Computed values

crystal	system	theory	remark	desorption energy of the etch product [eV]
α-AlF3(01-12) at its fivefold site	reaction Al* + 3 F* → Al vacancy + AlF3(g) at a top Al atom (originally bonded to 5 F), 1.92 nm² cell	RPBE//r2SCAN+rVV10	not checked against measurements	3.24
amorphous Al2O3 with 7.2 F per nm²	reaction Al(NH3)* + 3 F* → Al vacancy + AlF3(NH3)(g) at a top Al atom (originally bonded to 2 O and 2 F), 1.11 nm² cell	rev-vdW-DF2//r2SCAN+rVV10	not checked against measurements; a state may be metastable; one patch of a glass that a learned potential made; the surface is metastable, as it has a lower form	2.25
chlorinated monoclinic HfO2(-111), with 9.2 Cl per nm²	reaction Hf(Me2amd)* + 3 Cl* → Hf vacancy + HfCl3(Me2amd)(g) (Me2amd = N,N'-dimethylacetamidinate) at a top Hf atom (originally bonded to 4 O and 3 Cl), 1.31 nm² cell	RPBE//r2SCAN+rVV10	not checked against measurements; includes the strain of a crowded layer; may include a rearrangement of the surface	-0.44